compound & symmetry & system & method & remark & result \\
\hline
potassium zinc bromide (K2ZnBr4) & P21/m & point defect Cu_Zn, 25% Cu doping & DFT (LDA) & - & computed widest gap near the Fermi level 2.856 eV; computed gap between filled and empty levels 0.075 eV \\
magnesium cadmium zinc sulfide (Mg2CdZn3S6) & Cm & neutral point defect Cd_Mg (site 2 of 2), periodic cell with 24 atoms & DFT (r2SCAN) & - & computed widest gap near the Fermi level 2.587 eV; computed gap between filled and empty levels 2.587 eV \\
C6NH6Br3 & P21/m & - & HSE06@PBE & - & computed widest gap near the Fermi level 4.496 eV; computed gap between filled and empty levels 4.496 eV \\
Cr2Si2O7 & C2/m & - & hybrid DFT (HSE06) & not the ground state & computed widest gap near the Fermi level 4.092 eV; computed gap between filled and empty levels 4.092 eV; largest spin moment on one atom 2.632 μB \\
francium silver copper selenide (FrAg2CuSe2) & C2/m & - & MGGAC & - & computed widest gap near the Fermi level 2.114 eV; computed gap between filled and empty levels 2.114 eV \\
InAl3B2As6 & P1 & - & M05-2X & - & computed widest gap near the Fermi level 2.816 eV; computed gap between filled and empty levels 2.816 eV \\
titanium manganese oxide (TiMnO4) & Cccm & - & HISS & - & computed widest gap near the Fermi level 3.851 eV; computed gap between filled and empty levels 3.851 eV; largest spin moment on one atom 2.772 μB \\
InZnPS & R3m & point defect Ga_Zn, 1 out of 7 & r2SCAN50 & doubtful & computed widest gap near the Fermi level 2.499 eV \\